Simulation summary

Crystal, Symmetry, Theory, Remark, Result
ZnSiAs2, Pna2_1, PET-OMAD-S (machine-learned potential), -, volume 21.4 Å³/atom
GaAl3N3Sb, P3m1, SCAN, -, density of states within about 0.2 eV of the Fermi level 0.135 states/eV per atom
CsZnP, P-6m2, r2SCAN, doubtful, electron effective mass 0.22 m_e
HfTi2PdNi3Sb4, Pm, MACE-MPA-0 (machine-learned potential), -, bulk modulus 94 GPa